tetragonal ordered In0.5Ga0.5N (space group P-4m2, No. 115), (110)-plane biaxial strain: -2% / GGA-PBEsol / perpendicular strain ε⊥ along the (110) normal: 2.377 %
In (space group I4/mmm), +0.5% biaxial strain in the (110) plane / GGA-PBEsol / perpendicular strain ε⊥ along the (110) normal: -0.544 %
tetragonal AlBN2 (space group P-4m2, No. 115), (110)-plane biaxial strain: +2% / GGA-PBEsol / perpendicular strain ε⊥ along the (110) normal: -1.929 %
tetragonal AlBP2 (space group P-4m2, No. 115), (110)-plane biaxial strain: -0.75% / GGA-PBEsol / perpendicular strain ε⊥ along the (110) normal: 0.681 %
D022 TaAl3, (110)-plane biaxial strain: -1.2% / GGA-PBEsol / perpendicular strain ε⊥ along the (110) normal: 0.383 %
β-cristobalite SiO2 (space group I-42d, No. 122), (110)-plane biaxial strain: -3% / r²SCAN (remark: doubtful) / perpendicular strain ε⊥ along the (110) normal: 0.413 %
tetragonal InBN2 (space group P-4m2, No. 115), (110)-plane biaxial strain: -1% / GGA-PBEsol / perpendicular strain ε⊥ along the (110) normal: 1.028 %
TiSiC2 (space group P-4m2), -1.6% biaxial strain in the (110) plane / GGA-PBEsol / perpendicular strain ε⊥ along the (110) normal: 2.157 %